{"compound": "Rb4PaF10", "space_group": "C2/m", "method": "DFT (r2SCAN)", "magnetic moment per atom [μB per atom]": 0.1}
{"compound": "FeMn3La2Si4", "space_group": "#115", "method": "DFT (r2SCAN)", "magnetic moment per atom [μB per atom]": 0.3}